Calculated properties

r2SCAN-D4/SMD//B3LYP-D4 gives Si-N bond breaking by HF(aq) plus H$_3$O⁺(aq) in SiCN modeled as a Si(CH$_3$)(NH$_2$)$_2$-NHSiH$_3$ cluster (3 additional explicit water molecules, 1 M preassociated etchant, associative pathway) (remark: this method missed its lab check; probably overstates the barrier, as another protonated group would leave first; another path, with a much lower barrier, may be taken instead; ωB97M-V's Si-N barriers are far below those from measured etch rates) a Gibbs energy barrier at 25 °C (largest rise from the reactants or any minimum reached first) of 40.8 kJ/mol and a log10 of the Eyring rate per bond in s⁻¹ (25 °C, 1 mol/L of preassociated etchant) of 5.6.
DFT-LDA gives Cr-doped polar orthorhombic Hf$_{0.5}$Zr$_{0.5}$O$_2$ (Pca2₁) with Cr on 12.5% of cation sites and charge-compensating vacancies on 3.12% of O sites (relaxed lattice parameters and positions (zero stress), one Hf$_{14}$Zr$_{14}$Cr$_4$O$_{62}$ SQS, no configurational averaging) (remark: not checked against measurements) a Hill bulk modulus of 208 GPa and a Hill shear modulus of 97 GPa.
scalar-relativistic Hartree-Fock predicts that an isolated pair of neutral Y and Tc atoms (lowest electronic state found, relative to the separate atoms) (remark: not checked against measurements) has an interaction energy (1.3 Å apart) of 46.81 eV, an interaction energy (1.4 Å apart) of 29.65 eV, an interaction energy (1.5 Å apart) of 18.98 eV, an interaction energy (1.6 Å apart) of 12.13 eV, an interaction energy (1.8 Å apart) of 5.341 eV and an interaction energy (2 Å apart) of 2.583 eV.
LAK gives Zn$_{17}$Y$_2$ (space group R$\bar{3}$m, no. 166) (after r2SCAN structural relaxation) a ballistic conductance per area (across the (0001) plane) of 0.379 ×10¹⁵ S/m², a ballistic conductance per area (across the (10-10) plane) of 0.371 ×10¹⁵ S/m², a ballistic conductance per area (across the (11-20) plane) of 0.367 ×10¹⁵ S/m² and a ballistic conductance per area (across the (10-11) plane) of 0.377 ×10¹⁵ S/m².
r2SCAN+rVV10//rev-vdW-DF2 gives the decomposition of surface-bound CH$_3$OH to surface-bound CH$_2$OH and hydrogen adatom on Co(0001) (remark: the same calculation in rev-vdW-DF2 missed its lab check) an activation barrier from the adsorbed reactant of 0.94 eV and an energy of the transition state relative to the gas-phase reactant of 0.24 eV.
r2SCAN meta-GGA predicts that the 11 non-hydroxyl O atoms (those within 4 Å of the defect) at interstitial H (charge +1; as a hydroxyl; nearest metals Zn at 2.5 Å, In at 2.6 Å, In at 2.7 Å, In at 3.1 Å and Ga at 3.2 Å) in amorphous In-Ga-Zn oxide (In:Ga:Zn = 5:1:6) (remark: not checked against measurements; a learned potential made the glass; without the cell's charged background, about 0.2 eV higher per unit of positive charge) has a mean initial-state O 1s binding-energy shift (relative to the same atoms without the defect) of 0.08 eV.
PBE0-D3(BJ)//ωB97X-D3(BJ) predicts that O⁻ production by DEA to gas-phase OsOF$_2$ with OsF$_2$ as the neutral fragment (remark: not checked against measurements) has a thermochemical threshold energy at 0 K of 4.02 eV.
HSE06 ΔSCF on r2SCAN geometries gives the metal atom (of those within 4 Å) whose 1s level changes most at interstitial H (charge +1) in non-crystalline In–Ga–Zn oxide with [In]:[Ga]:[Zn] = 1:3:6 (remark: not checked against measurements; a learned potential made the glass; some sites aren't minima in HSE06; some sites include a lasting rearrangement of the glass) a scatter (1σ) of the core-level Zn 2p binding-energy shift (over 10 sites where that is Zn) of 0.44 eV.